formula	space group	case	method	remark	result
MgCoNi	Amm2, no. 38	-	r2SCAN	-	total magnetic moment per atom 0.67 μ_B/atom
ordered ZnSn0.5Ge0.5N2	Pmn2_1, no. 31	temperature: 300, mass of: Ge, mass: 28.1	Boltzmann equation in the hybrid HSE06, with Ge's mass set to 28.1	-	HSE06 Boltzmann-transport mean phonon thermal conductivity at room temperature with mass substitution on one element 45.74 W/m-K; lattice thermal conductivity along the most conductive direction at room temperature from the Boltzmann transport equation (HSE06, atomic mass of one element changed) 48.30 W/m-K; phonon thermal conductivity κph in the lowest-κ direction at room temperature, from the Boltzmann equation with the HSE06 hybrid functional and a modified mass for one element 41.84 W/m-K; phonon thermal conductivity anisotropy (highest/lowest direction) at room temperature from the Boltzmann equation in HSE06, with mass substitution on one element 1.15; mean lattice thermal conductivity κl at room temperature from HSE06 Boltzmann transport, with all elements monoisotopic and one assigned a different mass 49.60 W/m-K; phonon ⟨Γ/ω⟩ at room temperature (HSE06, BTE, modified mass for one element) 0.63 %
Bi2Si3O9	P6_3/m, no. 176	-	HSE06	without LO-TO splitting	maximum zone-center phonon frequency (no LO-TO splitting) 1083 cm⁻¹
ilmenite-type ZnGeO3	R-3	-	r2SCAN	-	high-frequency dielectric constant ε∞ (r2SCAN) 4.01
LuZnAsO	P4/nmm	-	r2SCAN	-	κL along the highest-κ direction at room temperature (r2SCAN, BTE) 6.11 W/m-K; κL(isotopically pure)/κL(natural) − 1 (r2SCAN, 300 K) 0.46 %
Pd4Cu5Sb	P-1	(122) surface	r2SCAN	-	γ_surf 1.26 J/m²
BaGa2SiS6	P1, no. 1	-	r2SCAN+rVV10 with the gap of HSE06, with independent particles	-	193 nm k value of the film 1.49; n_film(193 nm) 2.95
In3VO7	Cmcm, no. 63	-	r2SCAN	-	total magnetic moment per atom 0.00 μ_B/atom
ZrOSe	P2_13, no. 198	-	r2SCAN	-	formation energy per atom -2.63 eV per atom
Fe4Ni3	P-1	(-211) surface	r2SCAN	-	γ_surf 2.29 J/m²
Ag2SiTe2Se	Cmc2_1, no. 36	-	HSE06+D3	-	total magnetic moment per atom 0.00 μ_B/atom
Na3CoO3	P-1, no. 2	-	Boltzmann equation in r2SCAN	-	relative coherence contribution to the lattice thermal conductivity at room temperature (BTE, r2SCAN) 16.40 %; mean relative phonon linewidth at room temperature (r2SCAN) 3.7 %
SrReN3	C2/c, no. 15	-	r2SCAN+rVV10	-	B0 69 GPa
Ce5Nb2O12	C2/m, no. 12	(11-2) facet	r2SCAN	-	γ_surf 0.90 J/m²
Mg2GeO4	Fd-3m	-	derived from AMSET without the carriers' screening of phonons (r2SCAN's bands fitted to HSE06's, with spin-orbit coupling), and from the phonons' Boltzmann equation (r2SCAN+rVV10)	-	maximum p-type thermoelectric figure of merit at room temperature (calculated κL) 0.0082
ZnGeAsP	Cc	-	r2SCAN	-	calculated density 4.79 g/cm3; decomposition energy ΔEd (compound minus competing phases) 3 meV per atom; cohesive energy 3.16 eV per atom
AgInTe2	I-42d, no. 122	gap: own, wavelength: 248, period: 100, width: 30, height: 150	r2SCAN+rVV10, with independent particles	-	n_film(248 nm) 2.29; 248 nm k value of the film 2.09
HfZn	Pm-3m	(221) surface	r2SCAN+rVV10	-	work function 4.08 eV
CdGaSbS	R3m, no. 160	-	HSE06	-	calculated direct gap Eg^dir 0.86 eV; calculated energy gap including spin-orbit interaction 0.64 eV; calculated density 5.11 g/cm3; decomposition energy ΔEd (compound minus competing phases) 13 meV per atom
YMn4Al8	I4/mmm, no. 139	-	r2SCAN	-	B0 96 GPa
Ba3P6O6N8	P-3	-	HSE06	-	total magnetic moment per atom 0.00 μ_B/atom
Tb6In2C	Fm-3m	-	r2SCAN	4f moments left out	total magnetic moment per atom 0.00 μ_B/atom
Sc6Ru5Ag	Immm, no. 71	-	r2SCAN	-	phonon-limited resistivity at room temperature along the most conductive direction (r2SCAN) 7.89 uOhm cm
Ca2La2O5	Cmce, no. 64	-	HSE06	-	calculated VBM–CBM gap 4.98 eV
Tb2CoGa8	P4/mmm, no. 123	-	PBEsol	-	B0 88 GPa
CaHfPt2	Fm-3m, no. 225	-	isotropic Eliashberg theory in r2SCAN	-	superconducting critical temperature Tc (isotropic Migdal–Eliashberg, r2SCAN) 1.3 K
KCuMnSe3	P21/m	(210) surface	r2SCAN	-	work function 4.67 eV
KTaB2O6	Pmn2_1, no. 31	-	HSE06	-	calculated direct gap Eg^dir 5.58 eV; calculated energy gap including spin-orbit interaction 5.24 eV
K3SbSe3	P2_13, no. 198	-	AMSET without the carriers' screening of phonons (r2SCAN's bands fitted to HSE06's, with spin-orbit coupling)	-	AMSET hole drift mobility at T = 600 K 0.0 cm2/V·s; maximum p-type power factor at 600 K from AMSET 0.6 μW/(cm K²); p-type Seebeck coefficient S (10¹⁹ cm⁻³, 600 K, AMSET) 578 uV/K; maximum p-type thermoelectric figure of merit at 600 K (assumed κL) 0.04; hole mobility μh at 600 K along the second-highest-mobility axis (AMSET) 0.0 cm2/V·s; Fröhlich scattering rate for holes in the pristine material at 600 K 842.9 per ps
InGeSe	R-3m, no. 166	-	vdW-DF-cx	-	calculated density 5.41 g/cm3; decomposition energy ΔEd (compound minus competing phases) 9 meV per atom
TlLaO3	P2_1/m, no. 11	-	HSE06	-	volume per atom 18.2 Å³/atom
ZnIn2SnN4	I-42m, no. 121	-	HSE06	-	calculated direct gap Eg^dir 0.80 eV